YCuS₂ [P-4m2, #115] / r2SCANh / strong-absorption edge at α = 10 × 10⁴ cm⁻¹ 3.180 eV / 589 nm reflectivity 20.98 % / RI at 589 nm 2.691 / extinction coefficient at 589 nm 0.000 / RI at 193 nm 2.362 / extinction coefficient at 193 nm 1.451